| Compound | Case | Method | Remark | Result |
|---|---|---|---|---|
| amorphous In-Zn oxide (In:Zn = 2:1) | In atom (bonded to 6 O; to 5 O without the defect; 2.79 Å from the defect) at interstitial H (charge +1; as a hydroxyl; nearest metals Zn at 2.4 Å, In at 2.8 Å, In at 2.8 Å, In at 2.9 Å and In at 3.2 Å) | HSE06 on r²SCAN geometries | such values missed their lab check, which had only other elements; a learned potential made the glass | QCC C_Q for In-115 208 MHz |
| amorphous 3:1:1 indium-gallium-zinc oxide | In atom (with a share of the trapped electrons; neighbours O at 2.14, 2.16, 2.24 and 2.30 Å; nearest metal In at 2.91 Å; 1.85 Å from the defect) at an O vacancy with one H 3.4 Å away (charge -1; as H on metal; the missing O was bonded to 2 In, 1 Ga and 1 Zn; the metals nearest to the vacant site are In at 1.9 Å, In at 1.9 Å, In at 2.5 Å, Zn at 2.5 Å and Ga at 3.3 Å) | r²SCAN | such values missed their lab check, which had only other elements; a learned potential made the glass; metals trap two of the electrons, and in HSE06 such forms are almost never as stable as charge +1; the sign means little, as η is near 1 | QCC C_Q for In-115 197 MHz; quadrupolar asymmetry 0.90 |
| amorphous In-Ga oxide (In:Ga = 2:1) | In atom (bonded to 6 O; 3.13 Å from the defect) at interstitial H (charge -1; as a hydroxyl; nearest metals In at 2.5 Å, Ga at 2.7 Å, In at 2.8 Å, In at 2.8 Å and Ga at 2.9 Å) | HSE06 on r²SCAN geometries | such values missed their lab check, which had only other elements; a learned potential made the glass; it may ionize in a larger cell; metals trap two of the electrons, and in HSE06 such forms are almost never as stable as charge +1; includes a lasting rearrangement of the glass | QCC C_Q for In-115 -179 MHz |
| a-In-Zn-O (cation ratio In:Zn = 5:1) | In atom (bonded to 4 O; to 5 O without the defect; 2.77 Å from the defect) at an O vacancy (charge +2; the missing O was bonded to 3 In; nearest metals In at 2.3 Å, In at 2.5 Å, In at 2.8 Å, In at 3.2 Å and In at 3.2 Å) | HSE06 on r²SCAN geometries | such values missed their lab check, which had only other elements; a learned potential made the glass | QCC C_Q for In-115 328 MHz |
| low-density amorphous InGaZnO4 (5.53 g/cm³) | In atom (with a share of the trapped electrons; neighbours O at 2.12, 2.18, 2.25 and 2.41 Å; nearest metal In at 2.84 Å; 1.97 Å from the defect) at an O vacancy with one H 2.5 Å away (charge -1; as H on metal; the missing O was bonded to 4 In; the metals nearest to the vacant site are In at 1.9 Å, In at 2.0 Å, In at 2.5 Å, In at 2.7 Å and Ga at 3.6 Å) | r²SCAN | such values missed their lab check, which had only other elements; a learned potential made the glass; metals trap two of the electrons, and in HSE06 such forms are almost never as stable as charge +1; includes a lasting rearrangement of the glass | QCC C_Q for In-115 -262 MHz; quadrupolar asymmetry 0.88 |
| a-In-Ga-O (cation ratio In:Ga = 3:1) | In atom (bonded to 5 O; 3.23 Å from the defect) at interstitial H (charge -1; as a hydroxyl; nearest metals In at 2.6 Å, In at 2.6 Å, In at 2.9 Å, In at 3.2 Å and In at 3.5 Å) | LAK on r²SCAN geometries | such values missed their lab check, which had only other elements; a learned potential made the glass; metals trap two of the electrons, and in HSE06 such forms are almost never as stable as charge +1 | QCC C_Q for In-115 331 MHz |
| amorphous 2:1:2 indium-gallium-zinc oxide | In atom (bonded to 6 O; to 5 O without the defect; 2.68 Å from the defect) at interstitial H (charge +1; as a hydroxyl; nearest metals Ga at 2.5 Å, Ga at 2.5 Å, Zn at 2.6 Å, In at 2.7 Å and In at 2.7 Å) | LAK on r²SCAN geometries | such values missed their lab check, which had only other elements; a learned potential made the glass; includes a lasting rearrangement of the glass | QCC C_Q for In-115 176 MHz |
| a-In-Zn-O (cation ratio In:Zn = 1:2) | In atom (bonded to 6 O at 2.06 to 2.40 Å), defect-free, melt-quenched sample 5 | r²SCAN with semicore states | such values missed their lab check, which had only other elements; a learned potential made the glass | QCC C_Q for In-115 -97 MHz |
| amorphous 10:1:1 indium-gallium-zinc oxide | In atom (bonded to 4 O; 3.36 Å from the defect) at interstitial H (charge +1; as a hydroxyl; nearest metals In at 2.5 Å, In at 2.6 Å, In at 2.6 Å, In at 2.8 Å and In at 3.1 Å) | LAK on r²SCAN geometries | such values missed their lab check, which had only other elements; a learned potential made the glass; includes a lasting rearrangement of the glass | QCC C_Q for In-115 305 MHz |
| a-In2O3 | In atom (bonded to 5 O at 2.05 to 2.25 Å), defect-free, melt-quenched sample 7 | r²SCAN with semicore states | such values missed their lab check, which had only other elements; a learned potential made the glass; the sign means little, as η is near 1 | QCC C_Q for In-115 -226 MHz |
| a-In-Zn-O (cation ratio In:Zn = 1:1) | In atom (bonded to 6 O; 2.51 Å from the defect) at an O vacancy with one H 4.1 Å away (charge -1; as H on metal; the missing O was bonded to 2 In and 2 Zn; the metals nearest to the vacant site are Zn at 1.6 Å, In at 1.8 Å, In at 2.5 Å, In at 3.1 Å and Zn at 3.3 Å) | LAK on r²SCAN geometries | such values missed their lab check, which had only other elements; a learned potential made the glass; metals trap two of the electrons, and in HSE06 such forms are almost never as stable as charge +1 | QCC C_Q for In-115 117 MHz |
| amorphous 4:1:1 indium-gallium-zinc oxide | In atom (bonded to 6 O; to 7 O without the defect; 2.66 Å from the defect) at an O vacancy (charge 0; the missing O was bonded to 4 In; nearest metals In at 1.6 Å, In at 1.9 Å, In at 2.0 Å, In at 2.7 Å and In at 3.6 Å) | LAK on r²SCAN geometries | such values missed their lab check, which had only other elements; a learned potential made the glass | QCC C_Q for In-115 131 MHz |
| a-In-Ga-O (cation ratio In:Ga = 1:2) | In atom (bonded to 6 O at 2.10 to 2.33 Å), defect-free, melt-quenched sample 4 | LAK on r²SCAN geometries | such values missed their lab check, which had only other elements; a learned potential made the glass | QCC C_Q for In-115 -153 MHz |
| a-In-Zn-O (cation ratio In:Zn = 1:3) | In atom (bonded to 5 O; 3.76 Å from the defect) at an O vacancy with one H 3.0 Å away (charge -1; as H on metal; the missing O was bonded to 1 In and 3 Zn; the metals nearest to the vacant site are Zn at 1.4 Å, Zn at 1.5 Å, In at 2.1 Å, Zn at 2.5 Å and Zn at 3.2 Å) | LAK on r²SCAN geometries | such values missed their lab check, which had only other elements; a learned potential made the glass; it may ionize in a larger cell; metals trap two of the electrons, and in HSE06 such forms are almost never as stable as charge +1; the sign means little, as η is near 1 | QCC C_Q for In-115 133 MHz |
| amorphous In-Ga-Zn oxide (In:Ga:Zn = 5:1:3) | In atom (neighbours O at 2.14, 2.14, 2.14, 2.26, 2.33 and 2.45 Å; nearest metal Zn at 3.06 Å; 2.08 Å from the defect) at an O vacancy (charge +2; the missing O was bonded to 2 In and 2 Zn; nearest metals In at 2.1 Å, Zn at 2.4 Å, In at 2.5 Å, Zn at 2.7 Å and Zn at 2.9 Å) | HSE06 on r²SCAN geometries | such values missed their lab check, which had only other elements; a learned potential made the glass; includes a lasting rearrangement of the glass | QCC C_Q for In-115 -236 MHz; quadrupolar asymmetry 0.61 |
| a-In-Ga-O (cation ratio In:Ga = 1:5) | In atom (bonded to 5 O; to 6 O without the defect; 2.41 Å from the defect) at an O vacancy (charge 0; the missing O was bonded to 1 In and 2 Ga; nearest metals Ga at 1.3 Å, Ga at 1.8 Å, In at 2.4 Å, Ga at 3.3 Å and Ga at 3.6 Å) | LAK on r²SCAN geometries | such values missed their lab check, which had only other elements; a learned potential made the glass | QCC C_Q for In-115 -244 MHz |